{"compound": "polar dissociation of an isolated AlH(OH₂) molecule to Al(OH₂)⁺ and H⁻ by electron impact", "method": "PBE0-D3(BJ)//ωB97X-D3(BJ)", "remark": "not checked against measurements; a structure keeps a stray imaginary mode", "0 K thermochemical limit for the reaction [eV]": 7.52}
{"compound": "amorphous InGaZnO4 of low density (5.53 g/cm³)", "system": "O atom (bonded to 2 In and 1 Ga at 1.85 to 2.09 Å), defect-free, quenched sample 3", "method": "HSE06 on r2SCAN geometries", "remark": "such values missed their lab check; a learned potential made the glass", "nuclear quadrupole coupling constant C_Q of ¹⁷O [MHz]": 6.44}
{"compound": "HfF₄ in the amorphous phase", "system": "reaction HfBr3* + F* + SiBr4(g) → HfBr4* + SiFBr3(g) at a top Hf atom (originally bonded to 6 F), 1.39 nm² cell", "method": "HSE06-D3(BJ)//r2SCAN+rVV10", "remark": "not checked against measurements; a state may be metastable; one site of one small amorphous model", "ΔE of ligand uptake [eV]": 0.31}
{"compound": "low quartz (silicon(IV) oxide)", "system": "Cu(Si), charge +1, spin 2, about C2 symmetry, nucleus: O with 1 Si at 1.65 Å and 1 Cu at 1.74 Å, 1.74 Å from the atom with the most spin, mean of 2 alike", "method": "HSE06", "remark": "a lower, rearranged state exists", "net p-electron spin within the atom's projector augmented-wave sphere [electrons]": 0.402}
{"compound": "In(acac)3 adsorbed on fluorinated bixbyite In2O3(111), with 10.1 F per nm²", "system": "coverage 0.56 per nm², intact", "method": "r2SCAN+rVV10", "remark": "partly dissociated, with a bond stretched by over 18%; one of several forms of this termination", "net QTAIM charge of the adsorbate [e]": 0.16, "adsorption-induced change in vacuum level, ΔE_vac [eV]": -1.25}
{"compound": "D513 Ni2Al3(11-20) roughened by a half-monolayer strip of its own atoms between two straight steps", "system": "steps about 13.9 Å apart, 135 Å² surface cell", "method": "r2SCAN", "remark": "not checked against measurements", "share of surface-reflected electrons that conserve k∥": 0.46, "share of reflected electrons that change band": 0.37}
{"compound": "gas-phase DEA channel ZrF₄(AsH₃) + e⁻ → ZrF₄⁻ + AsH₃", "method": "r2SCAN-D4//ωB97X-D3(BJ)", "remark": "not checked against measurements", "0 K thermochemical limit for the reaction [eV]": -0.30}
{"compound": "NH2NH adsorbed on Mo(110) precovered with 1.1 PhEt per nm²", "system": "1.75 nm² cell, PhEt: ethylbenzene", "method": "RPBE//rev-vdW-DF2", "remark": "the same calculation in rev-vdW-DF2 missed its lab check on clean surfaces; the clean surface's cell may differ in width", "adsorption energy difference from the bare surface (positive if weaker) [eV]": 0.17}